Cr5Ir (Cmmm) by r²SCAN → R(450 nm) 51 %, R(550 nm) 52 %, R(633 nm) 55 %, R(650 nm) 57 %
La₄RuIr (Cmmm) by r²SCAN → R(450 nm) 46 %, R(550 nm) 51 %, R(633 nm) 54 %, R(650 nm) 55 %
SrInAl (C2/m) by r²SCAN → R(450 nm) 60 %, R(550 nm) 62 %, R(633 nm) 57 %, R(650 nm) 57 %
CaGaAl (C2/m) by r²SCAN → R(450 nm) 62 %, R(550 nm) 59 %, R(633 nm) 56 %, R(650 nm) 56 %
Y₆CTe₃Se₂ (C2/m) by r2SCAN+rVV10 → R(450 nm) 26 %, R(550 nm) 24 %, R(633 nm) 24 %, R(650 nm) 25 %
Sc₂IrIn₈ (P4/mmm) by r²SCAN → R(450 nm) 58 %, R(550 nm) 62 %, R(633 nm) 62 %, R(650 nm) 63 %
Y2Mo2Si2C (C2/m) by r²SCAN → R(450 nm) 48 %, R(550 nm) 50 %, R(633 nm) 50 %, R(650 nm) 50 %
CuAu₈Si₂ (Immm) by r²SCAN → R(450 nm) 61 %, R(550 nm) 67 %, R(633 nm) 69 %, R(650 nm) 69 %
CaLaGaAl (F4̄3m) by r²SCAN → R(450 nm) 71 %, R(550 nm) 67 %, R(633 nm) 61 %, R(650 nm) 60 %
MgVCo₂ (P4/mmm) by r²SCAN → R(450 nm) 61 %, R(550 nm) 57 %, R(633 nm) 59 %, R(650 nm) 59 %
Sc4Ni2Zn5 (P2/m) by r²SCAN → R(450 nm) 49 %, R(550 nm) 52 %, R(633 nm) 61 %, R(650 nm) 61 %
KHgAs (P63/mmc) by r2SCAN+rVV10 → R(450 nm) 41 %, R(550 nm) 31 %, R(633 nm) 29 %, R(650 nm) 29 %